Computed values

(100)-oriented Si substrate (2×1, every dimer atom bonded to one H) relative to an amorphous SiO<sub>2</sub> substrate (4.1 OH/nm²), initial uptake of HfCl4 after the inhibitor trimethoxy(propyl)silane (100 Pa; a layer with a one-molecule gap in each cell wherever it stays), precursor partial pressure 10 Pa; transition-state theory on rev-vdW-DF2//r²SCAN+rVV10 (no better than guessing on published processes) (remark: this method missed its lab check on sticking probabilities; first steps on ideal surfaces, not a film's selectivity; one patch of a glass that a learned potential made; the limits are for a further step that takes 1 s or no time; the slab has a lower form; this approach missed its lab check on selectivity); lower bound on log10 of the ratio of the uptake rate on H-terminated Si to that on SiO<sub>2</sub> at 150 °C -19.7; lower bound on log10 of the ratio of the uptake rate on H-terminated Si to that on SiO<sub>2</sub> at 250 °C -16.4; lower bound on log10 of the ratio of the uptake rate on H-terminated Si to that on SiO<sub>2</sub> at 350 °C -13.8; upper limit at 150 °C of log10(uptake rate on H-terminated Si / uptake rate on SiO<sub>2</sub>) -13.4; upper limit at 250 °C of log10(uptake rate on H-terminated Si / uptake rate on SiO<sub>2</sub>) -11.3; upper limit at 350 °C of log10(uptake rate on H-terminated Si / uptake rate on SiO<sub>2</sub>) -9.5